Computed values

r2SCAN run on amorphous InGaZnO4 with a low mass density of 4.75 g cm⁻³, Zn atom (bonded to 4 O; 2.88 Å from the defect) at interstitial H (charge +1; as a hydroxyl; nearest metals Ga at 2.4 Å, Ga at 2.6 Å, Zn at 2.7 Å, Zn at 2.9 Å and In at 3.2 Å) (remark: such values missed their lab check; a learned potential made the glass) finished: C_Q(⁶⁷Zn) = -25.7 MHz, quadrupole asymmetry parameter η = 0.69